DFT results

Within r²SCAN ΔSCF on r²SCAN+rVV10 geometries, an F atom (in F3Si; bonded to Si; one of 3 alike) of reacted SiF4 (split into F3Si (on O) and F (on Mo)) on Mo(110) with one threefold-site O atom per two top-layer Mo atoms (2×1 periodicity) (coverage 0.89 per nm²) (remark: not checked against measurements; other products may be lower) is found to have a F 1s binding energy shift relative to F bonded to Si in gas-phase SiF4 (work function of the adsorbate-free surface added) of -2.23 eV, a ΔBE_initial(F 1s) vs. F bonded to Si in SiF4(g), with Φ of the adsorbate-free surface added of -0.11 eV and a final-state contribution to the F 1s core-level shift relative to F bonded to Si in gas-phase SiF4, with the work function of the adsorbate-free surface added of -2.12 eV.
Within HSE06 ΔSCF on r²SCAN+rVV10 geometries, an F atom (bonded to Si of the surface; one of 2 alike) of reacted F2 (split into 2 × F (on Si)) on Si(111), with one H on each top Si atom (coverage 0.87 per nm²) (remark: not checked against measurements; other products may be lower) is found to have a F 1s CLS vs. F-bonded F in gas-phase F2 of -6.62 eV.
An F atom (bonded to Hf of the surface) of reacted XeF2 (split into Xe (with no bond to the surface) and 2 × F (on Hf)) on amorphous HfO2 with 6.7 OH per nm² (coverage 0.84 per nm²) was studied in PBEsol ΔSCF on r²SCAN+rVV10 geometries (remark: not checked against measurements; one small patch, and a learned potential made the glass; other products may be lower), where its F 1s CLS vs. Xe-bonded F in gas-phase XeF2 equals -3.67 eV.
An F atom (bonded to Si, and to Ru of the surface) of intact adsorbed SiMe3F on bare Ru(0001) (coverage 0.99 per nm²) was studied in PBEsol ΔSCF on r²SCAN+rVV10 geometries (remark: not checked against measurements; at best metastable, as a reacted form is lower), where its core-level F 1s binding-energy shift (relative to F bonded to Si in gaseous SiMe3F, after adding the adsorbate-free surface's work function) equals -0.85 eV.